Simulation summary

transition-state theory on ωB97M-V//r²SCAN+rVV10 (no better than guessing on published processes) gives the initial uptake of (tert-butyl)phosphine with no inhibitor on hydrogen-terminated silicon (100) (2×1, one hydrogen per dimer atom) compared to amorphous SiO2 with 4.1 OH groups per square nanometer (P_prec = 10 Pa) (remark: r2SCAN+rVV10 missed its lab check on sticking probabilities; first steps on ideal surfaces, not a film's selectivity; one patch of a glass that a learned potential made; the limits are for a further step that takes 1 s or no time; the slab has a lower form; this approach missed its lab check on selectivity; uptake on SiO2 may be too low) a log10 relative uptake rate (H-terminated Si vs. SiO2, 400 °C, lower limit) of 7.0, a log10 relative uptake rate (H-terminated Si vs. SiO2, 500 °C, lower limit) of 4.6, a log10 relative uptake rate (H-terminated Si vs. SiO2, 600 °C, lower limit) of 2.8, an upper limit of the log10 uptake rate ratio, H-terminated Si vs. SiO2, at 400 °C of 10.1, an upper limit of the log10 uptake rate ratio, H-terminated Si vs. SiO2, at 500 °C of 8.9 and an upper limit of the log10 uptake rate ratio, H-terminated Si vs. SiO2, at 600 °C of 8.1.